Simulation summary

At the harmonic transition-state theory on optB88-vdW//rev-vdW-DF2 level, the reaction Ti(CH3CH(CH3)O)2* → Ti(CH3CH(CH3)O)(CH3C(CH3)O)* + H* on Si-terminated C54-TiSi2(111) (remark: the same calculation in rev-vdW-DF2 missed its lab check on barriers; the barrier may be too low, as DFT didn't follow the whole path) shows a log10 k_fwd (s⁻¹) at 200 °C of 1.6, a log10 k_fwd (s⁻¹) at 300 °C of 3.7, a log10 k_fwd (s⁻¹) at 400 °C of 5.1 and a base-10 logarithm of the per-site reverse rate constant in s⁻¹ at 300 °C and unit coverages of 6.4.
According to HSE06//r2SCAN+rVV10, the reaction N(surface) + 3/2 F2(g) → 3 F(surface) + 1/2 N2(g) on β-Si3N4(10-10) slab, initially clean, following replacement of nitrogen by fluorine (0.8 N nm⁻², 3 F for each) (1.32 nm² cell) (remark: not checked against measurements; a rebuilt layer, which a real surface needn't reach) has a mean energy of reaction for building up this coverage from zero of -16.35 eV.
According to DFT-r2SCAN, an O atom (bonded to 3 In and 1 Zn; 3.67 Å from the defect) at an O vacancy (charge +2; the missing O was bonded to 1 In, 1 Ga and 1 Zn; nearest metals In at 2.4 Å, Zn at 2.5 Å, Ga at 3.0 Å, Ga at 3.4 Å and Zn at 3.8 Å) in amorphous InGaZnO4 of low density (4.75 g/cm³) (remark: not checked against measurements; a learned potential made the glass; includes a lasting rearrangement of the glass; without the cell's charged background, about 0.2 eV higher per unit of positive charge; with the core hole its sign may differ) has an initial-state ΔBE(O 1s) vs. the O mean in the defect-free film of -0.12 eV and a change in the atom's initial-state O 1s binding energy on introducing the defect of -0.12 eV.
At the HSE06-D3//r2SCAN+rVV10 level, SiH3(NEt2) adsorbed on bare anatase TiO2(101) (coverage 0.86 per nm², intact) (remark: not checked against measurements) shows an adsorption energy, defined as E(adsorbate/surface) − E(surface) − E(free adsorbate) of -1.16 eV.
At the optB88-vdW on rev-vdW-DF2 geometries level, an ordered monolayer of the carboxylic acid C12H24O2 (R-COOH → RCOO* + ½ H2, R = undecyl) on (0001) face of bare ruthenium (4.54 molecules per nm², 2 per cell) (remark: not checked against measurements; noisy by about 0.05 eV) shows a bare-substrate work function of 5.32 eV.
According to RPBE on rescaled r2SCAN geometries, a free-standing 0.47 nm diameter [111] nanowire of Ag [Fm-3m] (7 atoms per repeat) (remark: run without spin, though it may be magnetic) has a density of states at the Fermi level of 1.17 states/(eV atom).
According to DFT-r2SCAN, an O atom (bonded to 1 In and 3 Zn; 3.71 Å from the defect) at interstitial H (charge -1; as a hydroxyl; nearest metals Zn at 2.4 Å, In at 2.4 Å, In at 2.8 Å, Zn at 3.0 Å and In at 3.0 Å) in amorphous indium-zinc oxide (1:2 In:Zn) (remark: not checked against measurements; a learned potential made the glass; it may ionize in a larger cell; metals trap two of the electrons, and in HSE06 such forms are almost never as stable as charge +1; without the cell's charged background, about 0.2 eV higher per unit of positive charge; with the core hole its sign may differ) has an initial-state ΔBE(O 1s) vs. the O mean in the defect-free film of 0.19 eV and a change in the atom's initial-state O 1s binding energy on introducing the defect of 0.03 eV.
According to DFT-PBEsol, the band of the Si-O stretch of O bonded to Hf and Si (mixed with the Si-O stretch of OH bonded to Si; motion of the slab's own bonds; the higher in wavenumber of 2 such; one mode per cell) at the reacting site after the step O-H* + O-Hf(C5H5)(NMe2)2* → (O)2Hf(C5H5)(NMe2)* + HNMe2 (earlier: HfCp(NMe2)3 binds at O-H and loses NMe2 as HNMe2) on a-SiO2 with 4.1 surface OH sites per nm² (1.5 nm² cell) (remark: one small patch, and a learned potential made the glass; the product may have lower forms) has a d_avg of the bonds involved in the stretching mode of 1.629 angstrom.
At the a mean-field microkinetic model on rev-vdW-DF2 (worse than guessing on published processes) level, thermal ALD of PtSi on Si-terminated PtSi(011) (axes b < a < c) from Pt(CH3)2(cod), then Si2Cl6, then H2 (doses: 10 Pa for 2 s then 100 Pa for 10 s then 100 Pa for 10 s, with 5 s purges, cod: 1,5-cyclooctadiene) (remark: this model missed its lab check; growth from the precursor alone may be false; the model has no sink for the precursor's carbon, so any that stays limits growth; some by-products' volatility is assumed; no growth of PtSi, with solid C favoured; that may be false, as this functional puts deposition too far uphill; not yet steady) shows a net Pt growth per cycle at 100 °C of 0.00 atoms/nm² and a net Si growth per cycle at 100 °C of 0.00 atoms/nm².
According to LDA + Kubo-Greenwood on PBEsol geometries, vacancies created by randomly removing Si atoms in TiSi [Pnma, No. 62] (6.2 per 100 lattice sites, or 12% of the Si sites, atoms at rest, averaged over directions) (remark: not checked against measurements; may be somewhat high, as the method gives the perfect crystal a resistivity too; the host has few or slow carriers, so it may be off severalfold) has an electrical resistivity in the T → 0 limit of 157 micro-ohm cm and a residual resistivity per unit defect concentration of 25 μΩ cm per % of sites.
At the LAK on r2SCAN geometries level, an O atom (bonded to 1 In and 3 Zn; 3.27 Å from the defect) at an O vacancy holding one H (charge +1; as H on metal; the missing O was bonded to 4 In; nearest metals In at 2.1 Å, In at 2.2 Å, In at 2.2 Å, In at 2.4 Å and Zn at 3.5 Å) in amorphous indium-zinc oxide (1:1 In:Zn) (remark: such values missed their lab check; a learned potential made the glass) shows a ¹⁷O C_Q of -3.61 MHz.
According to HSE06 (partly with r2SCAN force constants) + T-matrix and Boltzmann transport, a Cl atom occupying an As lattice site (Cl_{As}) in c-BAs (neutral, 2 unpaired electrons, 1e20 defects/cm³) (remark: the same calculation in r2SCAN missed its lab check; leaves out scattering by the defect's spin or reorientation; from a small supercell, whose images affect the defect strongly) has a phononic thermal conductivity kph at 200 K of 184 W m-1 K-1, a phononic thermal conductivity kph at 400 K of 116 W m-1 K-1 and a phononic thermal conductivity kph at 600 K of 94.0 W m-1 K-1.
At the RPBE//r2SCAN+rVV10 level, the reaction Si (adatom) + In (top layer) → Si (top layer) + In (adatom) (an adatom's exchange into the top layer) on bare InP(110) surface (1.47 nm² cell) (remark: not checked against measurements) shows a ΔE_rxn of -1.45 eV.
According to optB86b-vdW, 1L WSSe (Se-W-S, Se side down) on 1L WSe2 in the AbA CbC configuration (sites lettered from the bottom, anions in capitals, strained to a common lattice) (remark: not checked against measurements; sensitive to the choice of valence shells) has a total energy referenced to the AbA BaB-stacked structure of 27.36 meV per unit cell and a vdW gap d_vdW (atomic plane to atomic plane) of 3.344 angstrom.
According to dielectric-dependent range-separated hybrid r2SCAN, C on As's site in free-standing monolayer arsenene (buckled honeycomb) has a thermodynamically stable charge state with the Fermi level at mid-gap of 0.00 e, a highest accessible stable charge state q of 1 e and a minimum stable defect charge q_min of -1 e.
At the rev-vdW-DF2//r2SCAN+rVV10 level, the reaction CHO2* + H2O → HCOOH + OH* at a full inhibitor layer of HCOOH (bound by HCOOH → CHO2* + ½ H2; 6.7 per nm²) on bare copper(111) (1.48 nm² cell) (remark: r2SCAN+rVV10 missed its lab check on layers' densities and losses; includes a rearrangement of the surface) shows a surface reaction barrier starting from the adsorbed state of 0.40 eV.
At the DFT-r2SCAN level, substitutional C on the N site at the maximum of the generalized stacking fault energy (GSFE) curve for 1/2[1-10] slip on the (110) plane in TiN [Fm-3m, No. 225] (remark: not checked against measurements) shows an E_seg at the site nearest the fault plane, negative for binding of 0.454 eV and a segregation energy at the lowest-energy site near the fault (negative = bound) of -0.086 eV.
At the r2SCAN+rVV10 level, In-doped wurtzite Al0.67Sc0.33N with In on 2.08% of cation sites (stress-free, one quasi-random Al31Sc16InN48 cell) shows a mean Al charge state from Bader partitioning, positive for electron loss of 2.49 e, a mean Sc charge state from Bader partitioning, positive for electron loss of 1.88 e, a mean In charge state from Bader partitioning, positive for electron loss of 1.50 e and a mean N charge state from Bader partitioning, positive for electron loss of -2.27 e.
At the DFT-r2SCAN level, Sc-doped wurtzite AlN with Sc on 37.5% of cation sites (stress-free, one quasi-random Al30Sc18N48 cell) shows a static dielectric constant perpendicular to c at fixed strain of 9.62 and a static k value along c at fixed strain of 13.18.
At the DFT-HSE06 level, an Y atom occupying a Si lattice site (Y_{Si}) in 4H-SiC [P6_3mc, No. 186] (4H polytype, charge 0, spin 1/2, on the quasi-cubic site of Si, about Cs symmetry, nucleus: C with 4 Si at 1.86 to 1.90 Å, 2.72 Å from the atom with the most spin, mean of 2 alike) shows an isotropic ¹³C hyperfine coupling constant of 14.1 MHz, a ¹³C anisotropic hyperfine parameter b (A∥ = a + 2b) of 6.86 MHz, a local spin population from Voronoi analysis of 0.059 electrons, a site-projected net spin of s character (PAW sphere) of 0.003 electrons and an atomic p spin population ρp (PAW sphere) of 0.036 electrons.
At the rev-vdW-DF2 level, SiH2OH adsorbed on Mo(111) shows a nearest surface Mo distance from adsorbate O of 2.27 angstrom, a nearest surface Mo distance from adsorbate Si of 2.47 angstrom, a nearest surface Mo distance from adsorbate H of 1.93 angstrom, an O–H bond length in the adsorbate of 0.98 angstrom, an O–Si bond length in the adsorbate of 1.77 angstrom and a longest Si-H bond length in the adsorbate of 1.65 angstrom.
According to RPBE ΔSCF on r2SCAN+rVV10 geometries, a surface W atom (bonded to 10 W, and to F of the adsorbate; 0.1 Å above the adsorbate-free surface's top heavy atom; one of 5 alike) beside reacted ClF3 (split into Cl (on W) and 3 × F (on W)) on clean (110) surface of tungsten (coverage 0.88 per nm²) (remark: its lab check passed, but had no case like this; other products may be lower) has a W 4f7/2 binding energy (referenced to the Fermi level, calibrated to one measured line) of 31.37 eV and a W 4f7/2 binding energy shift relative to the substrate peak of -0.02 eV.
According to HISS, a vacancy of O in hexagonal La2O3 [P-3m1] (on the O site with 6 La neighbours at a mean 2.73 Å, net spin 0 μB at charge 0 and 1 μB at charge -1) (remark: one charge is never the lowest (negative U); the host itself traps this carrier about as well; this method missed its lab check) has an E(0/-) - E_VBM of 5.73 eV and an E_CBM - E(0/-) of 0.17 eV.
At the rev-vdW-DF2 level, the reaction Ru(Me-amd)(CO)2* → Ru(CO)2* + Me-amd* on Ru/Si-terminated CsCl-type RuSi(110) (Me-amd: N,N'-dimethylacetamidinate) (remark: this method missed its lab check; the saddle has no imaginary mode on a rigid slab; the surface itself rearranges) shows a barrier height from the adsorbed reactant to the transition state of 0.61 eV.
At the DFT-r2SCAN level, Fd-3m Si_(1−x)N_x with x = 1.85% (9.2×10²⁰ substitutional N atoms per cm³) (periodic array of neutral dopants, at the undoped r2SCAN lattice, site symmetry 3m, no spin-orbit coupling) (remark: not checked against measurements; another form is close in energy, and other methods may prefer it; a negative gap means that bands overlap) shows a computed HOMO–LUMO gap of the doped supercell over the sampled k-points of -0.070 eV.
According to ωB97M-V//ωB97X-D3(BJ), the gas-phase dissociative electron attachment e⁻ + HtBu-amd → CH3C(NH)NC(CH3)3 + tBu⁻ (parent molecule: N,N'-di-tert-butylacetamidine) (remark: not checked against measurements) has a thermochemical threshold at 0 K of 3.43 eV.
According to optB88-vdW//rev-vdW-DF2, SiH3_ad on the Si termination of tetragonal MoSi2(112) already bearing O adatoms at an areal density of 7.3 nm⁻² (1.24 nm² cell) (remark: the same calculation in rev-vdW-DF2 missed its lab check on clean surfaces; the surface itself rearranges; the layer rearranges into a lower form than its reference; the layer has a lower arrangement that the search missed; may include a further rebuilding of the surface) has a formation energy relative to SiH4(g) and H2(g) of -1.06 eV and a change in adsorption energy relative to the clean surface (positive = weaker binding) of -0.26 eV.
At the ωB97M-V//ωB97X-D3(BJ) level, gaseous FeOF2⁺ (quartet, cation of: difluorooxoiron) (remark: a ground state's spin is unsure; spin-contaminated) shows an electronic energy of the sextet state with respect to the quartet state of 0.29 eV.
According to DFT-HSE06, C_i near the SiO2/4H-SiC interface, polar (0001) and (000-1) faces (0.5 Å into the 4H-SiC from interface 1, the Si face, (0001), of 4H-SiC against SiO2, bonded to 2 C + 1 Si at charge +2, bonded to 1 C + 3 Si at charge -2) (remark: one site in one model; one charge is only metastable; a lower state of another sort isn't counted; its depth differs with its charge; this method missed its lab check) has a -1/-2 CTL referenced to the 4H-SiC VBM of 3.23 eV, a depth of the -1/-2 charge transition level below the conduction band edge of 4H-SiC of -0.09 eV, an E(-1/-2) − EV, with EV of amorphous SiO2 of 5.41 eV and a CTL (-1/-2) depth below the a-SiO2 CBM of 2.07 eV.
At the DFT-r2SCAN level, polar orthorhombic (Pca21) HfO2 ((011) film at +1% biaxial strain, uniform polarization reversal with oxygen crossing the cation planes, through Pbcm) (remark: not checked against measurements) shows a switching barrier Eb of 182.5 meV per formula unit and a spontaneous polarisation along c, taken as half the switched charge of 70.9 μC cm⁻².
At the PBE0-D3(BJ) level, gaseous MgCp2 shows a R(Mg-C), central atom-ligand of 2.323 angstrom, an IAO partial charge of the central Mg atom of 1.79 e and a Bader charge of the central Mg atom of 1.71 e.
According to rev-vdW-DF2, an ordered monolayer of the thiol C8H18S (R-SH → RS* + ½ H2, R = octyl) on (0001) face of bare cobalt (4.76 molecules per nm², 1 per cell) has a total number of gauche linkages in the tails of 0 per cell, a mean number of surface anchoring bonds of 3 per molecule and an average adsorbate–substrate bond length d(S–Co) of 2.26 angstrom.